DFT results

amorphous indium gallium zinc oxide with an atomic ratio of In:Ga:Zn = 1:1:2, O atom (of a hydroxyl; neighbours Zn at 1.96 Å (which has 4 O), In at 2.13 Å (5 O); H at 0.979 Å; 0.98 Å from the defect) at interstitial H (charge +1; as a hydroxyl; nearest metals Zn at 2.3 Å, In at 2.5 Å, Zn at 2.6 Å, In at 2.7 Å and Zn at 3.2 Å) / HSE06 on r2SCAN geometries (remark: such values missed their lab check; a learned potential made the glass; the sign means little, as η is near 1) / C_Q (e²qQ/h) of ¹⁷O -5.55 MHz / asymmetry parameter of the nuclear quadrupole interaction 0.99
elementary step Ir(CH<sub>2</sub>CHCH<sub>2</sub>)(CO)<sub>3</sub>* + O* → Ir(CH<sub>2</sub>CHCH)(CO)<sub>3</sub>* + OH* on Ir(211) / r2SCAN+rVV10//rev-vdW-DF2 (remark: this method puts whole depositions too far uphill) / reaction energy E<sub>rxn</sub>, non-interacting separate adsorbates -0.72 eV
a shorted capacitor of polar (Pca21) HfO2 (001) between Pt(111) electrodes, 8 cation planes thick, fcc Pt strained to fit the film, abrupt single-domain model, polarization counted from cubic fluorite / r2SCAN+rVV10 (remark: not checked against measurements; the electrode is strained by up to 6.2%; an electrode reconstructed) / E<sub>⊥</sub> in the film (normal to the film plane, negative if opposing P) 1.4 MV/cm
aqueous cleavage of the Si-O bond of Si(CH3)3-OSi(CH3)2(OSi(CH3)3) by OH⁻, 1 M etchant, 3 more waters treated explicitly, associative channel / PBE0-D3(BJ)/SMD//B3LYP-D4 (remark: this method missed its lab check) / Gibbs energy of activation at 25 °C taken as the largest increase from the reactants or any preceding minimum 96.3 kJ/mol / common logarithm of the transition-state theory (TST) rate per bond per second in 1 molar etchant at 25 °C -4.1
amorphous indium gallium zinc oxide with an atomic ratio of In:Ga:Zn = 2:1:1, O atom (bonded to 3 In and 1 Zn at 2.00 to 2.26 Å), defect-free quenched configuration #3 / LAK on r2SCAN geometries (remark: such values missed their lab check; a learned potential made the glass) / C_Q (e²qQ/h) of ¹⁷O 3.01 MHz
vapor-phase Si<sub>2</sub>H<sub>6</sub> addition to MoO<sub>2</sub>I<sub>2</sub> producing MoO(SiH<sub>3</sub>O)(SiH<sub>3</sub>)I<sub>2</sub> / ωB97X-D3(BJ) / q(Mo) (Hirshfeld, product) 0.66 e / product Hirshfeld net charge on the reaction-site Si 0.37 e
titanium disilicide (Cmcm), randomly located titanium vacancy defects (V_Ti), 9% of Ti sites, equivalent to 3.0 per 100 total lattice sites / PBEsol / volumetric mass density 4.01 g/cc / volume change relative to the perfect crystal with the same number of lattice sites (uncertainty at least 0.5 percentage points) -1.2 %
gaseous RuH2F⁺, quintet, rearranged, cation of: fluorodihydridoruthenium / ωB97X-D3(BJ) / Hirshfeld atomic charge of Ru 0.98 e / Hirshfeld charge on each H atom 0.10 e / Hirshfeld atomic charge of F -0.17 e / Hirshfeld atomic spin population of ruthenium 3.58 / Hirshfeld spin population ρ<sub>spin</sub> of each H 0.03 / Hirshfeld atomic spin population of fluorine 0.36
Rh deposition on an Rh(111) substrate by thermal ALD with sequential exposures to RhF<sub>6</sub> and then HCOOH, doses: 10 Pa for 2 s then 100 Pa for 10 s, with 5 s purges / a mean-field microkinetic model on rev-vdW-DF2 (worse than guessing on published processes) (remark: this model missed its lab check; saturation is unsure, as dense layers rebuild the surface; no growth of Rh, with solid RhF3 favoured; that may be false, as this functional puts deposition too far uphill; the outcome rests on a by-product's vapour pressure, which is very unsure) / net areal density of Rh atoms added per cycle at 100 °C 0.00 atoms/nm²
o-Hf<sub>0.5</sub>Zr<sub>0.5</sub>O<sub>2</sub> layer with TiN(111) contacts on both sides and a surplus of 5.6 O atoms per nm², Ti atom (bonded to 2 O at 1.92 to 2.60 Å and 3 N at 2.03 to 2.04 Å; in the electrode's outer plane that the polarization points away from) in a stack / r²SCAN (remark: one small model of the interface; the oxide has a head-to-head domain wall) / ground-state Bader charge of Ti 1.70 e
N on O's site in amorphous In-Zn oxide (In:Zn = 1:2), at an O site originally bonded to Zn at 1.95 Å, Zn at 1.98 Å, In at 2.17 Å, In at 2.28 Å / HSE06 (remark: a learned potential made the glass; not checked against measurements, and a related check on crystals missed; one site in one model) / reaction energy for filling the oxygen vacancy with ½N<sub>2</sub> (charge state 0 → -1, Fermi level at the CBM, negative if favorable) 1.50 eV / reaction energy for filling the oxygen vacancy with ½N<sub>2</sub> (charge state +2 → -1, Fermi level at the CBM, negative if favorable) 3.45 eV
GaCl<sub>3</sub> on am-InGaZnO<sub>4</sub> with a surface OH concentration of 6.9×10¹⁴ cm⁻², molecularly adsorbed at 0.86 per nm² / r2SCAN+rVV10 (remark: one small patch, and a learned potential made the glass; the surface is metastable, as it has a lower form; at best metastable, as a reacted form is lower in r2SCAN+rVV10) / length of the shortest adsorbate-to-surface Ga-O bond 1.89 Å / shortest H-bond distance r(H···Cl), surface O-H donor 2.20 Å / largest change in gallium-chlorine bond length on adsorption 0.093 Å
a Ga dangling bond (backed by two As and one O) with added H near the interface of Al2O3 on Ga-terminated GaAs(001), 0.7 Å into the GaAs from interface 1, the upper cation-terminated (001) face of GaAs against Al2O3 / r²SCAN (remark: one site in one model; a lower structure may be missing; not checked against measurements) / binding energy (positive if bound) relative to interstitial H 8.1 Å into the GaAs (Fermi level at the VBM of GaAs) 1.06 eV / binding energy (positive if bound) relative to interstitial H 8.1 Å into the GaAs (Fermi level at mid-gap of GaAs) 1.91 eV / binding energy (positive if bound) relative to interstitial H 8.1 Å into the GaAs (Fermi level at the CBM of GaAs) 2.14 eV
diamond(111), with one H on each top C atom, recoil ejection of CH from the surface, entire CH fragment knocked perpendicularly away from the surface, initially held by 3 C–C bonds with its C atom 1.10 Å lower than the highest atom, lateral cell area 0.88 nm², 0 K / PBEsol on r2SCAN geometries (remark: the same calculation in r2SCAN missed its lab check on differences between elements' cohesive energies) / unrelaxed removal energy of neutral CH (all atoms fixed) 12.44 eV
the reaction MoCp(CO)2* → Mo(CO)2* + (Cp)* on Mo(111) / rev-vdW-DF2 (remark: this method puts whole depositions too far uphill) / reaction energy E<sub>rxn</sub>, non-interacting separate adsorbates 0.02 eV
wurtzite ZnO (P63mc), Sn on Zn's site, in its lowest form at each charge / HSEsol (remark: not checked against measurements) / charge-state transition level (+1/+2) referenced to the VBM 1.92 eV / pressure coefficient of the (+2/+1) transition level relative to the valence band maximum 5 meV/GPa / pressure coefficient of the energy separation from the (+2/+1) level up to the CBM 10 meV/GPa